Relaxed structures from a DFT study of Al on Zr's site near the interface of amorphous ZrO2 on amorphous Al2O3

They can include metastable forms and reference structures, such as a clean host or a free molecule. Learned potentials proposed many of the starting structures, and made any amorphous part.

A periodic cell (Al53O158Zr39, net moment 1 μB), relaxed in r2SCAN:
250
Lattice="11 0 0 0 11 0 0 0 23.5601" pbc="T T T"
O 0.686 4.512 0.12
Al 3.27 7.133 0.09
Zr 10.993 6.562 0.156
Zr 1.096 9.486 0.352
Zr 4.598 2.231 0.463
O 9.583 3.086 0.5
O 7.026 7.229 0.523
O 2.305 0.162 0.554
O 3.714 5.405 0.561
Zr 8.097 1.782 0.803
O 10.003 8.281 0.996
Zr 7.959 8.913 1.033
Zr 4.413 9.978 1.077
O 1.602 7.586 1.253
O 8.552 10.925 1.388
O 4.327 7.756 1.465
O 7.399 4.965 1.599
O 0.827 1.933 1.652
O 6.254 9.809 1.771
Zr 5.32 5.773 1.926
O 4.281 1.046 2.058
O 4.966 3.649 2.051
Zr 10.973 3.808 2.136
O 10.158 5.808 2.06
O 0.643 9.914 2.312
O 6.913 1.603 2.552
O 3.215 9.839 2.717
Zr 2.053 0.634 2.782
Zr 10.555 8.206 2.988
O 1.595 4.28 3.064
O 8.456 8.938 3.102
Zr 2.95 7.866 3.292
Zr 8.31 5.34 3.378
O 3.901 6.082 3.41
O 6.64 6.673 3.42
Zr 7.391 10.789 3.444
Zr 5.198 2.369 3.632
O 9.515 3.594 3.586
O 1.112 7.139 3.803
O 3.192 1.815 4.13
O 9.076 0.693 4.157
O 6.989 3.91 4.221
O 9.43 6.958 4.361
O 0.998 0.753 4.515
O 6.059 9.578 4.462
Zr 2.702 4.734 4.624
O 4.518 3.892 4.792
Zr 7.486 7.938 4.896
O 10.925 9.034 4.889
Zr 8.391 2.479 5.018
O 6.538 1.41 5.123
O 3.449 8.418 5.147
Zr 10.386 10.832 5.538
O 7.647 5.974 5.735
O 8.48 9.638 5.692
Zr 0.19 7.094 5.774
O 1.655 3.514 5.88
O 1.972 6.162 5.875
Zr 2.303 1.498 6.035
Zr 5.966 4.752 6.044
Zr 4.791 9.483 6.142
O 4.179 0.474 6.26
O 10.011 1.868 6.26
O 10.502 5.311 6.53
O 6.472 8.287 6.639
O 7.839 3.499 6.703
O 4.378 5.886 6.652
O 1.376 10.887 6.834
O 4.968 3.222 7.206
Al 0.704 4.032 7.392
O 1.025 8.038 7.376
Zr 5.812 1.365 7.481
Zr 8.645 5.283 7.556
Zr 2.914 6.876 7.59
Zr 7.886 9.541 7.65
O 9.997 10.393 7.588
O 7.831 0.758 7.703
O 8.986 7.506 7.876
O 3.707 8.774 7.943
O 1.488 2.375 7.988
O 5.848 10.307 7.961
O 6.559 5.247 8.062
Zr 9.627 1.576 8.256
O 10.141 3.701 8.405
O 1.611 5.325 8.355
Zr 0.829 9.807 8.415
O 3.997 0.964 8.895
Zr 5.124 4.234 9
O 6.184 2.412 9.259
O 4.044 6.127 9.47
Zr 4.336 9.991 9.536
O 0.044 0.673 9.553
O 8.689 5.544 9.598
O 8.519 9.475 9.642
Zr 2.248 1.755 9.771
O 3.248 3.641 9.763
Zr 9.433 7.466 9.938
O 2.225 10.394 9.88
O 2.015 7.479 10.002
O 8.99 2.163 10.121
O 0.117 8.647 10.082
O 5.894 8.479 10.152
Zr 2.094 5.301 10.331
O 0.874 3.683 10.645
Zr 9.671 4.032 10.609
O 5.771 10.932 10.791
Zr 5.616 1.904 11.126
O 5.613 4.114 11.069
O 10.721 6.046 11.075
Zr 4.72 7.154 11.114
Zr 7.319 9.678 11.241
O 3.681 8.887 11.363
Zr 10.201 0.853 11.464
O 3.707 1.657 11.473
O 8.464 7.868 11.636
Zr 1.569 8.971 11.602
O 1.304 1.426 11.784
O 8.21 0.409 11.972
O 3.173 6.056 12.07
O 8.323 4.437 12.169
O 10.223 2.727 12.285
Al 6.61 4.759 12.31
O 6.29 6.515 12.257
O 10.96 10.096 12.309
Al 0.93 3.175 12.383
Al 2.756 1.232 12.924
Al 10.813 6.269 12.85
O 6.473 2.173 12.955
O 1.137 7.483 13.025
O 0.724 4.788 13.225
Al 7.623 7.361 13.172
O 6.992 9.105 13.209
O 2.144 10.454 13.384
Al 8.128 1.376 13.541
O 2.26 2.907 13.564
O 9.162 6.322 13.698
O 4.268 0.639 13.821
Al 2.752 6.615 13.761
O 9.826 0.739 13.879
O 6.676 4.622 14.076
O 3.576 8.2 14.127
Al 0.331 10.679 14.068
Al 8.465 4.567 14.165
Al 5.623 1.558 14.407
Al 3.602 10.016 14.439
O 8.675 2.833 14.484
O 4.412 5.869 14.575
O 7.03 0.498 14.728
Al 1.549 4.098 14.848
O 6.8 7.302 14.925
Al 6.864 9.73 14.862
O 0.879 1.196 15.069
Al 10.248 2.124 15.1
O 1.992 5.843 15.239
Al 4.929 7.532 15.163
Al 5.417 4.633 15.293
O 5.195 9.493 15.445
O 10.832 9.641 15.403
O 10.847 3.841 15.492
O 5.207 2.838 15.56
O 8.234 9.189 15.838
O 8.451 5.218 15.978
O 3.062 10.792 15.952
Al 8.21 7.322 16.109
Al 2.195 1.337 16.232
O 2.392 3.191 16.178
O 9.984 7.092 16.403
O 9.662 1.226 16.517
Al 9.333 10.428 16.547
Al 10.253 5.195 16.617
Al 0.066 8.46 16.695
O 4.316 7.33 16.822
Al 2.285 6.26 16.986
O 5.847 4.898 17.052
Al 4.338 10.313 17.181
Al 5.496 2.419 17.326
O 1.638 7.925 17.341
O 5.292 0.743 17.433
O 7.244 2.855 17.517
Al 7.637 4.662 17.497
O 0.73 5.509 17.533
Al 8.507 1.664 17.744
O 7.344 7.159 17.675
O 10.347 9.698 17.82
O 8.014 10.986 17.8
O 2.468 1.539 17.941
Al 2.523 3.385 17.969
Al 5.597 7.617 17.988
O 9.582 4.378 18.115
O 3.188 5.173 18.078
O 5.528 9.343 18.185
O 2.971 10.074 18.398
O 4.396 3.157 18.585
Al 4.896 4.974 18.637
Al 2.127 8.659 18.884
Al 6.876 10.24 18.883
O 1.144 3.543 19.133
Al 0.134 5.047 19.21
O 7.59 5.111 19.239
O 9.101 2.063 19.325
O 5.291 6.585 19.355
Al 7.989 6.954 19.45
Al 10.67 10.376 19.429
Al 2.656 0.503 19.456
O 9.72 6.852 19.65
O 0.827 0.635 19.743
O 7.648 8.846 19.68
Al 8.787 3.841 19.778
O 0.669 8.986 19.84
O 1.109 6.236 20.167
O 3.035 7.917 20.169
O 6.658 0.422 20.264
Al 0.959 2.31 20.389
O 2.713 2 20.477
O 5.311 4.431 20.45
Al 3.945 3.209 20.588
Al 10.99 7.549 20.594
O 9.414 10.786 20.568
Al 8.219 1.278 20.707
O 10.231 4.24 20.733
O 3.708 10.632 20.774
Al 2.673 6.309 21.011
O 7.798 3.044 21.056
Al 5.689 6.079 21.179
O 7.236 6.957 21.163
O 2.953 4.524 21.35
Al 7.212 8.695 21.38
Al 3.94 8.875 21.393
Al 5.237 0.285 21.461
O 5.031 2.213 21.6
O 5.635 9.371 21.692
Al 6.337 3.456 21.852
O 4.301 6.952 21.946
O 0.41 2.414 22.093
O 0.036 8.072 22.291
Al 9.475 10.623 22.322
O 8.4 1.003 22.479
Al 10.3 3.858 22.541
O 6.346 5.066 22.588
O 8.346 9.289 22.582
O 1.928 6.357 22.664
O 9.359 5.501 22.929
O 0.021 10.968 23.047
Al 2.458 4.549 23.118
O 3.103 8.924 23.055
O 5.058 0.344 23.254
O 2.734 2.778 23.448
Al 1.235 1.533 23.48
O 6.526 2.706 23.517
Al 7.698 5.693 23.532

A periodic cell (Al53O158Zr39, charge -1), relaxed in r2SCAN:
250
Lattice="11 0 0 0 11 0 0 0 23.5601" pbc="T T T"
O 0.702 4.501 0.136
Al 3.275 7.121 0.079
Zr 0.016 6.555 0.152
Zr 4.606 2.221 0.438
Zr 1.113 9.462 0.392
O 9.596 3.082 0.506
O 3.717 5.388 0.543
O 7.117 7.253 0.489
O 2.306 0.15 0.565
Zr 8.119 1.785 0.825
O 10.096 8.277 1.046
Zr 8.043 8.904 1.067
Zr 4.475 9.956 1.054
O 1.675 7.553 1.212
O 4.379 7.73 1.428
O 8.606 10.937 1.432
O 7.411 4.966 1.597
O 0.84 1.934 1.657
O 6.312 9.8 1.759
Zr 5.313 5.743 1.92
O 4.343 1.032 2.013
O 4.973 3.632 2.019
O 10.192 5.841 2.096
Zr 0.009 3.808 2.173
O 0.718 9.833 2.372
O 6.967 1.606 2.599
O 3.287 9.832 2.684
Zr 2.059 0.583 2.765
O 1.593 4.294 3.125
Zr 10.632 8.044 3.07
O 8.495 8.925 3.127
Zr 2.986 7.869 3.262
Zr 8.29 5.332 3.399
O 3.93 6.07 3.405
O 6.649 6.689 3.387
Zr 7.433 10.775 3.455
Zr 5.166 2.354 3.616
O 9.484 3.577 3.565
O 1.233 7.058 3.778
O 3.232 1.641 4.102
O 6.943 3.915 4.208
O 9.064 0.703 4.303
O 9.416 6.927 4.409
O 0.964 0.739 4.478
O 6.089 9.593 4.478
Zr 2.644 4.901 4.719
O 4.408 3.85 4.756
Zr 7.474 7.928 4.901
Zr 8.344 2.507 5.035
O 10.954 8.929 4.972
O 6.474 1.446 5.143
O 3.467 8.411 5.128
Zr 10.454 10.75 5.543
O 7.578 5.958 5.711
O 8.529 9.575 5.683
O 1.659 3.429 5.771
Zr 2.308 1.439 5.993
Zr 5.853 4.767 6.002
O 1.757 6.169 6.03
Zr 10.946 7.046 6.109
O 4.156 0.454 6.235
Zr 4.765 9.478 6.16
O 10.13 2.126 6.319
O 10.348 5.039 6.324
O 4.236 5.906 6.462
O 7.707 3.447 6.704
O 6.497 8.32 6.673
O 1.321 10.865 6.784
Al 0.269 3.567 6.962
O 4.865 3.281 7.202
Zr 5.751 1.453 7.412
O 1.066 8.135 7.465
O 7.815 0.837 7.574
Zr 8.57 5.211 7.556
Zr 2.865 6.915 7.635
Zr 7.804 9.726 7.576
O 9.943 10.478 7.579
O 9.427 7.219 7.673
O 1.327 2.324 7.932
O 5.828 10.404 7.917
O 6.487 5.283 7.989
O 3.741 8.814 7.959
Zr 9.567 1.597 8.309
O 10.012 3.699 8.415
O 1.545 5.632 8.516
Zr 0.764 9.866 8.485
O 3.912 1.032 8.798
Zr 5.103 4.263 9.029
O 6.163 2.425 9.213
O 4.113 6.103 9.432
O 8.392 9.269 9.466
Zr 4.293 10.091 9.543
O 10.941 0.671 9.585
O 8.615 5.561 9.59
Zr 2.217 1.855 9.721
O 3.205 3.663 9.709
Zr 9.499 7.437 9.91
O 2.188 10.452 9.85
O 8.915 2.176 10.143
O 0.064 8.72 10.077
O 5.774 8.534 10.168
Zr 2.079 5.383 10.35
O 2.331 7.496 10.362
O 5.867 0 10.623
O 0.824 3.728 10.638
Zr 9.633 4.054 10.614
Zr 5.661 1.922 11.121
O 5.61 4.07 11.068
O 10.675 6.077 11.102
Zr 4.444 7.301 11.106
Zr 7.273 9.615 11.168
O 3.744 1.624 11.423
Zr 10.185 0.845 11.504
O 3.711 9.202 11.498
O 8.468 7.862 11.589
Zr 1.594 8.997 11.602
O 1.314 1.461 11.736
O 8.21 0.345 11.956
O 8.263 4.473 12.154
O 3.251 5.936 12.197
O 6.187 6.587 12.211
O 10.196 2.736 12.284
Al 6.538 4.861 12.277
O 10.945 10.117 12.338
Al 0.908 3.195 12.361
Al 2.765 1.239 12.875
Al 10.799 6.295 12.877
O 6.488 2.131 12.964
Al 7.569 7.367 13.112
O 1.141 7.48 13.054
O 0.678 4.787 13.239
O 6.972 9.116 13.161
O 2.118 10.495 13.408
Al 8.114 1.349 13.536
O 2.236 2.901 13.547
O 9.121 6.34 13.693
O 4.263 0.648 13.808
Al 2.747 6.597 13.789
O 9.813 0.75 13.888
O 6.632 4.644 14.044
Al 8.419 4.567 14.122
O 3.563 8.198 14.139
Al 0.328 10.689 14.081
Al 5.627 1.538 14.413
Al 3.591 10.026 14.415
O 8.651 2.838 14.473
O 7.031 0.47 14.736
O 4.393 5.876 14.67
Al 1.532 4.084 14.838
Al 6.863 9.694 14.836
O 6.782 7.339 14.908
O 0.852 1.204 15.097
Al 10.224 2.131 15.104
Al 4.914 7.542 15.181
Al 5.413 4.628 15.3
O 1.962 5.827 15.252
O 5.191 9.502 15.443
O 10.825 9.646 15.413
O 10.841 3.828 15.508
O 5.222 2.832 15.56
O 8.237 9.18 15.827
O 3.066 10.792 15.944
O 8.431 5.218 15.965
Al 8.208 7.307 16.078
Al 2.196 1.333 16.222
O 2.398 3.189 16.171
O 9.983 7.08 16.39
O 9.637 1.223 16.515
Al 9.327 10.421 16.542
Al 10.242 5.185 16.607
Al 0.058 8.453 16.691
O 4.319 7.373 16.852
Al 2.261 6.243 16.987
O 5.852 4.891 17.061
Al 4.354 10.297 17.159
Al 5.493 2.416 17.325
O 1.627 7.913 17.338
O 5.277 0.745 17.426
O 7.239 2.846 17.533
Al 7.641 4.653 17.497
O 0.715 5.495 17.54
O 7.357 7.162 17.67
Al 8.499 1.653 17.754
O 10.339 9.688 17.823
O 8.017 10.972 17.811
O 2.466 1.536 17.934
Al 2.519 3.38 17.962
Al 5.614 7.626 17.997
O 9.569 4.363 18.104
O 3.186 5.173 18.076
O 5.55 9.351 18.2
O 2.981 10.062 18.382
O 4.392 3.158 18.587
Al 4.897 4.977 18.634
Al 2.139 8.648 18.871
Al 6.904 10.219 18.907
O 1.144 3.533 19.135
Al 0.13 5.041 19.214
O 7.597 5.108 19.241
O 9.108 2.055 19.329
Al 2.672 0.493 19.439
O 5.307 6.582 19.357
Al 8.005 6.945 19.446
Al 10.681 10.365 19.426
O 9.738 6.83 19.64
O 0.843 0.621 19.74
O 7.678 8.831 19.705
Al 8.791 3.833 19.777
O 0.681 8.975 19.835
O 1.124 6.226 20.153
O 3.048 7.908 20.159
O 6.682 0.415 20.271
Al 0.976 2.295 20.387
O 5.327 4.425 20.449
O 2.729 1.985 20.469
Al 3.96 3.198 20.573
Al 0.005 7.535 20.588
O 9.435 10.785 20.573
Al 8.238 1.274 20.721
O 10.233 4.238 20.736
O 3.733 10.619 20.753
Al 2.689 6.295 20.995
O 7.81 3.038 21.061
Al 5.707 6.069 21.177
O 7.26 6.938 21.166
O 2.964 4.508 21.334
Al 5.255 0.272 21.446
Al 7.243 8.673 21.413
Al 3.956 8.863 21.384
O 5.046 2.207 21.59
O 5.657 9.351 21.686
Al 6.35 3.45 21.857
O 4.312 6.937 21.934
O 0.416 2.403 22.09
O 0.03 8.048 22.286
Al 9.502 10.624 22.325
O 8.427 1 22.493
Al 10.313 3.848 22.551
O 6.359 5.061 22.596
O 1.935 6.336 22.639
O 8.385 9.289 22.599
O 9.383 5.486 22.939
O 3.121 8.918 23.041
Al 2.464 4.534 23.104
O 0.041 10.951 23.064
O 5.077 0.331 23.227
O 2.735 2.762 23.431
Al 1.238 1.521 23.485
O 6.545 2.689 23.515
Al 7.72 5.689 23.533

A periodic cell (Al53O158Zr39, charge -1), relaxed in r2SCAN:
250
Lattice="11 0 0 0 11 0 0 0 23.5601" pbc="T T T"
O 0.698 4.513 0.146
Al 3.262 7.137 0.087
Zr 0.004 6.567 0.162
Zr 4.609 2.238 0.449
Zr 1.101 9.483 0.403
O 9.593 3.085 0.515
O 7.081 7.25 0.501
O 2.303 0.164 0.57
O 3.709 5.407 0.553
Zr 8.114 1.782 0.825
O 10.082 8.294 1.046
Zr 8.021 8.914 1.061
Zr 4.46 9.97 1.058
O 1.664 7.567 1.226
O 4.365 7.756 1.429
O 8.592 10.924 1.382
O 7.402 4.979 1.608
O 0.849 1.953 1.665
O 6.296 9.814 1.766
Zr 5.313 5.778 1.922
O 4.316 1.059 2.028
O 4.972 3.655 2.023
O 10.187 5.848 2.096
Zr 0.008 3.824 2.181
O 0.715 9.855 2.382
O 6.941 1.602 2.576
O 3.279 9.857 2.692
Zr 2.076 0.621 2.782
Zr 10.603 8.089 3.074
O 8.473 8.921 3.118
O 1.578 4.284 3.18
Zr 2.954 7.899 3.265
Zr 8.285 5.335 3.409
O 3.913 6.111 3.4
O 6.632 6.691 3.411
Zr 7.403 10.771 3.473
Zr 5.182 2.386 3.62
O 9.489 3.597 3.57
O 1.194 7.09 3.811
O 9.095 0.709 4.127
O 3.24 1.699 4.132
O 6.943 3.905 4.213
O 9.409 6.941 4.409
O 0.982 0.786 4.491
O 6.045 9.554 4.46
Zr 2.671 4.93 4.722
O 4.44 3.899 4.755
Zr 7.474 7.936 4.898
Zr 8.373 2.469 4.996
O 10.913 8.97 4.976
O 6.518 1.39 5.121
O 3.436 8.451 5.123
Zr 10.404 10.836 5.513
O 8.451 9.704 5.623
O 7.611 5.946 5.701
O 1.763 3.538 5.92
Zr 2.296 1.503 6.016
Zr 5.89 4.771 6.014
O 1.825 6.239 6.029
Zr 10.992 7.113 6.069
Zr 4.766 9.484 6.142
O 9.992 1.876 6.237
O 4.147 0.463 6.265
O 10.476 5.139 6.421
O 4.278 5.925 6.508
O 7.803 3.45 6.69
O 6.514 8.318 6.665
O 1.32 10.916 6.813
O 4.915 3.255 7.193
Zr 5.767 1.412 7.448
Al 0.708 4.034 7.382
Zr 8.643 5.211 7.517
O 1.08 8.098 7.512
Zr 7.825 9.724 7.576
O 9.938 10.438 7.569
O 7.804 0.821 7.683
Zr 2.888 6.903 7.67
O 9.389 7.296 7.652
O 5.823 10.367 7.932
O 1.393 2.373 7.999
O 6.526 5.253 7.995
O 3.756 8.776 7.951
Zr 9.629 1.631 8.244
O 10.116 3.724 8.415
O 1.553 5.338 8.402
Zr 0.756 9.87 8.453
O 3.95 1.003 8.856
Zr 5.147 4.229 9.017
O 6.172 2.395 9.238
O 4.122 6.043 9.42
O 8.392 9.284 9.488
Zr 4.297 10.048 9.54
O 10.978 0.688 9.559
O 8.642 5.553 9.553
Zr 2.233 1.8 9.767
O 3.245 3.625 9.754
O 2.19 10.421 9.849
Zr 9.475 7.442 9.887
O 8.947 2.192 10.109
O 0.048 8.719 10.066
O 2.29 7.401 10.196
O 5.781 8.503 10.164
Zr 2.124 5.323 10.356
Zr 9.636 4.05 10.609
O 0.844 3.72 10.657
O 5.816 10.958 10.694
Zr 5.626 1.902 11.131
O 5.618 4.057 11.073
O 10.669 6.075 11.084
Zr 4.479 7.249 11.076
Zr 7.28 9.616 11.176
Zr 10.182 0.846 11.471
O 3.716 1.613 11.465
O 3.662 9.087 11.462
O 8.447 7.842 11.58
Zr 1.552 8.941 11.553
O 1.293 1.444 11.764
O 8.207 0.353 11.938
O 8.269 4.474 12.152
O 3.22 5.923 12.169
O 6.178 6.567 12.213
O 10.186 2.727 12.276
Al 6.546 4.839 12.281
O 10.947 10.102 12.31
Al 0.895 3.184 12.377
Al 2.74 1.222 12.912
Al 10.785 6.281 12.858
O 6.474 2.12 12.962
O 1.139 7.46 13.02
Al 7.566 7.357 13.112
O 0.659 4.779 13.244
O 6.98 9.107 13.166
O 2.112 10.472 13.405
Al 8.11 1.342 13.526
O 2.225 2.901 13.559
O 9.117 6.337 13.692
O 4.248 0.638 13.833
Al 2.745 6.586 13.783
O 9.809 0.736 13.874
O 6.635 4.634 14.047
Al 8.423 4.561 14.126
O 3.55 8.184 14.144
Al 0.321 10.671 14.062
Al 5.62 1.527 14.418
Al 3.574 10.008 14.426
O 8.65 2.828 14.464
O 4.388 5.864 14.647
O 7.029 0.462 14.731
Al 1.522 4.08 14.848
Al 6.855 9.688 14.838
O 6.775 7.325 14.905
O 0.85 1.191 15.086
Al 10.22 2.117 15.096
O 1.959 5.823 15.248
Al 4.907 7.531 15.177
Al 5.409 4.621 15.296
O 5.182 9.49 15.439
O 10.815 9.635 15.402
O 10.831 3.818 15.512
O 5.216 2.828 15.558
O 8.226 9.173 15.83
O 8.428 5.211 15.965
O 3.045 10.774 15.954
Al 8.2 7.303 16.079
Al 2.182 1.322 16.228
O 2.386 3.18 16.176
O 9.975 7.077 16.393
O 9.631 1.217 16.509
Al 9.318 10.416 16.54
Al 10.237 5.181 16.611
Al 0.051 8.451 16.69
O 4.311 7.355 16.846
Al 2.26 6.243 16.987
O 5.843 4.886 17.057
Al 4.338 10.296 17.167
Al 5.487 2.415 17.324
O 1.622 7.912 17.338
O 5.269 0.742 17.413
O 7.234 2.843 17.529
Al 7.633 4.651 17.497
O 0.711 5.495 17.538
O 7.346 7.156 17.667
Al 8.495 1.65 17.75
O 10.337 9.693 17.819
O 8.008 10.971 17.807
O 2.457 1.53 17.94
Al 2.513 3.375 17.967
Al 5.603 7.622 17.993
O 9.564 4.364 18.107
O 3.179 5.168 18.076
O 5.537 9.347 18.194
O 2.971 10.062 18.394
O 4.387 3.154 18.587
Al 4.889 4.973 18.635
Al 2.125 8.649 18.876
Al 6.891 10.22 18.902
O 1.135 3.534 19.137
Al 0.124 5.043 19.216
O 7.588 5.106 19.239
O 9.106 2.053 19.325
O 5.295 6.582 19.355
Al 7.993 6.943 19.445
Al 10.671 10.367 19.429
Al 2.661 0.494 19.45
O 9.727 6.829 19.64
O 0.832 0.623 19.749
O 7.663 8.831 19.696
Al 8.785 3.833 19.776
O 0.667 8.974 19.835
O 1.115 6.23 20.156
O 3.038 7.914 20.163
O 6.67 0.416 20.266
Al 0.965 2.3 20.394
O 5.314 4.429 20.449
O 2.719 1.992 20.473
Al 3.949 3.204 20.582
Al 10.99 7.536 20.593
O 9.423 10.782 20.575
Al 8.229 1.273 20.715
O 10.225 4.236 20.741
O 3.724 10.627 20.761
O 7.795 3.036 21.047
Al 2.678 6.304 21.002
Al 5.694 6.074 21.18
O 7.247 6.942 21.163
O 2.955 4.518 21.341
Al 7.23 8.677 21.404
Al 3.945 8.871 21.389
Al 5.248 0.279 21.452
O 5.038 2.212 21.593
O 5.646 9.359 21.688
Al 6.345 3.453 21.855
O 4.303 6.947 21.937
O 0.416 2.414 22.099
O 0.014 8.051 22.288
Al 9.488 10.627 22.333
O 8.418 1.009 22.483
Al 10.308 3.854 22.561
O 6.352 5.064 22.594
O 1.926 6.349 22.646
O 8.372 9.284 22.591
O 9.373 5.493 22.946
O 3.106 8.93 23.043
Al 2.46 4.548 23.112
O 0.033 10.96 23.065
O 5.074 0.344 23.236
O 2.739 2.778 23.437
Al 1.241 1.537 23.494
O 6.546 2.698 23.513
Al 7.708 5.693 23.54
